tetragonal Nb1 Se1 Ta1 (P4mm), P4mm chemical order, 27% hetero-pairs | r²SCAN+D3(BJ)+SOC (remark: doubtful: it includes the strain energy of another functional's geometry) | energy relative to the P4mm order with 54% unlike pairs 0.794 meV/atom